Calculated properties

Calculations on TaRbCs2Po4 (I-42m, #121) with r2SCAN+rVV10 yield an electrons per atom (filled shells, Cs 5p) of 6.0, a band centre from the valence band top (filled shells, Cs 5p) of -8.59 eV, an electrons per atom (filled shells, Rb 4p) of 6.0, a band centre from the valence band top (filled shells, Rb 4p) of -11.18 eV, an electrons per atom (filled shells, Ta 5d) of 3.7 and a band centre from the valence band top (filled shells, Ta 5d) of -1.65 eV.

With r²SCAN, we obtain for Zn5IrRh2 (I4/mmm, #139) a volume of 13.4 Å³ per atom.

Calculations on SrZrBi2 (R-3m) with r2SCAN+rVV10 (remark: metallic, and in good metals electrons carry most of the heat) yield a bulk over shear modulus of 1.78, a longitudinal sound speed of 3.42 km/s, a transverse sound speed of 1.94 km/s, a mean sound speed of 2.15 km/s, a Debye temperature of 203 K and a minimum lattice thermal conductivity of 0.41 W/(m K).

With HSE06, we obtain for Li3NaCs2Sb2 (Pm, #6) a theoretical band gap of 1.32 eV.

Calculations on Tl3Eu (P63/mmc, #194) with r²SCAN yield a states at the Fermi level per eV per atom of its element (Eu 5d) of 0.61, a states at the Fermi level per eV per atom of its element (Eu 4f) of 0.38, a states at the Fermi level per eV per atom of its element (Tl 6s) of 0.080 and a states at the Fermi level per eV per atom of its element (Tl 6p) of 0.47.

Calculations on La5Ge5Si2 (C2/m, #12) with r²SCAN yield an interband ε2 (3 eV) of 13 and an interband ε2 (5 eV) of 8.7.

Calculations on PdMnHf4 (P4/mmm, #123) with r²SCAN yield an interband ε2 (3 eV) of 15 and an interband ε2 (5 eV) of 9.4.

Calculations on ZrNi2P2 (I4/mmm) with r²SCAN yield an interband ε2 (0.5 eV) of 62, an interband ε2 (0.75 eV) of 53, an interband ε2 (1 eV) of 39, an interband ε2 (1.25 eV) of 28, an interband ε2 (1.5 eV) of 22 and an interband ε2 (2 eV) of 19.

With r²SCAN, we obtain for Ga4Ir3RuY2 (P-4m2, #115) a colour CIELAB (L*) of 80, a colour CIELAB (a*) of 1, a colour CIELAB (b*) of 0.00 and a colour CIELAB (C*) of 1.

Calculations on NaKSe (Pnma, #62) with r2SCAN+rVV10 yield a bulk over shear modulus of 1.66, a longitudinal sound speed of 3.99 km/s, a transverse sound speed of 2.31 km/s, a mean sound speed of 2.56 km/s, a Debye temperature of 253 K and a minimum lattice thermal conductivity of 0.53 W/(m K).

With r²SCAN, we obtain for Hf2Al2Ca2O9 (Pbcn, #60) a volume of 12.5 Å³ per atom.

Calculations on ZrHfSi4 (Amm2, #38) with r²SCAN yield a plasma frequency of 3.81 eV, a rms Fermi velocity of 6.62 ×10⁵ m/s, a resistivity times mean free path of 23.8 ×10⁻¹⁶ Ω m², a lowest plasma frequency of 2.64 eV, a highest plasma frequency of 4.48 eV and a resistivity times mean free path along best axis of 17.8 ×10⁻¹⁶ Ω m².